- CaPtAl$_2$ (space group Cmcm): r2SCAN meta-GGA Fermi-level DOS projected onto Ca 3d orbitals (per eV per Ca atom) 0.33, Fermi-level DOS projected onto Pt 5d orbitals (per eV per Pt atom) 0.15, Fermi-level DOS projected onto Al 3p orbitals (per eV per Al atom) 0.40